C₅H₉NSe₃S (space group P1) by HSE06+D3 => ρ_calc 2.267 g/cm3, average nearest-neighbor distance 1.270 Å, lattice constant a 5.452 Å, cell length b 6.408 Å, cell parameter along the c axis 7.750 Å, mean first-shell distance at the Se site 1.726 Å